- MeOH adsorbed on Si(100)-(2×1), with one Cl on each dimer atom, intact molecule, surface coverage 0.85 nm^-2: r²SCAN+rVV10 shortest nonbonded H···Cl distance between adsorbate H and surface Cl 2.79 Å, largest O-H bond length change, adsorbed minus free molecule 0.002 Å, largest C-H bond length change, adsorbed minus free molecule 0.001 Å, largest C-O bond length change, adsorbed minus free molecule 0.000 Å
- SiMe4 adsorbed on Ge(100)-(2×1), with one Cl on each dimer atom, intact molecule, surface coverage 0.78 nm^-2: r²SCAN+rVV10 shortest nonbonded H···Cl distance between adsorbate H and surface Cl 2.92 Å